Computed values

Rb3LiBr4 (R-3c) (temperature: 300) was studied in PET-MAD, anharmonic (SCPH), on a structure that the potential relaxed and DFT didn't, where its minimum static SCPH frequency in the supercell at 300 K with a machine-learning interatomic potential equals 14 cm^-1, its static frequency of the softest cell-doubling mode at 300 K (SCPH, machine-learned potential) equals 25 cm^-1, its static-limit frequency of the softest q = 0 optical phonon (if polar) at 300 K from SCPH with a machine-learned force field equals 34 cm^-1, its SCPH anharmonicity parameter σ at T = 300 K with quantum nuclear motion, using a machine-learning interatomic potential equals 0.38, its MLIP-based SCPH lattice vibrational free energy at 300 K equals -76.0 meV/atom and its lowest temperature of dynamical stability from SCPH with an MLIP equals 0.0 K.
rhombohedral C14PSi13 (R3) was studied in r2SCAN, where its bulk modulus K equals 230 GPa.
Within r2SCAN with the gap of HSE06, with independent particles, α-B (R-3m) is found to have a n_max at 1550 nm of 3.09.
Within phonons alone in r2SCAN, at 300 K, trigonal Ca2LaN2 (P-3m1) (spin-orbit: if heavy) is found to have an intrinsic (phonon-limited) resistivity ρe-ph at T = 300 K (r²SCAN plus SOC correction, if any) of 17.57 micro-ohm cm and a r2SCAN electron mean free path at 300 K, including any spin-orbit correction of 28.5 nm.
A (011)-oriented surface of monoclinic Pt4Si3Zn (Pm) was studied in r2SCAN, where its surface energy per unit area equals 1.37 J m⁻².
Within phonons alone in r2SCAN, at 300 K, orthorhombic GeHf (Cmcm) is found to have an electronic mean free path ℓ at T = 300 K calculated with r²SCAN of 8.6 nm.
tetragonal HfO6SnTi (P4_2nm) was studied in r2SCAN, where its average volume per atom equals 11.7 Å^3/atom.
Within Meep, on r2SCAN with the gap of HSE06, Li2TiMoO6 (R3) (gap: HSE06, wavelength: 248, period: 100, width: 30, height: 150) is found to have an extinction ratio of the wire grid at 248 nm of 41.6 dB and a pass-axis transmittance of the wire grid at 248 nm of 36 %.
Within r2SCAN, the (111) surface of CrRuB4 (Pmma) (no spin) is found to have a surface energy per unit area of 3.26 J m⁻².
trigonal Bi2Er9Ge3O42Pt2SmSn7 (P-3m1) was studied in r2SCAN, where its bulk modulus K equals 198 GPa.
Within r2SCAN, tetragonal GaN (P4_2/mnm) is found to have a theoretical density of 5.84 g/cm^3, a decomposition energy ΔEd (compound minus competing phases) of 56 meV/atom and a cohesive energy of 4.41 eV/atom. In experiments on GaN (wurtzite, P63mc), the density is 6.095 g/cm³ (300 K) and the cohesive energy is 203 kcal/mol.
Within linear response in PBEsol, with spin-orbit coupling, rhombohedral Ta3Ti (R3m) is found to have an e-ph coupling parameter in the presence of spin-orbit interaction of 1.07.
triclinic O11Ti6 (P1) was studied in r2SCAN+U, with HSE06's ε∞, where its ω_max(Γ) with LO–TO splitting equals 842 cm^-1 and its maximum principal refractive index n_max equals 2.92.
orthorhombic Br2ClMgNa (Pnma) was studied in r2SCAN, where its average volume per atom equals 24.5 Å^3/atom.
orthorhombic ordered SnSb0.5As1.5 (Imm2) was studied in r2SCAN+rVV10, where its theoretical density equals 6.58 g/cm^3, its decomposition energy ΔEd (compound minus competing phases) equals 27 meV/atom, its cohesive energy equals 3.19 eV/atom and its Fermi-level density of states equals 0.31 per eV per atom.
Within r2SCAN, Sr5Ca4MgTe10 (P2/m) is found to have a shear modulus of elasticity of 21 GPa and a Young's modulus of 52 GPa.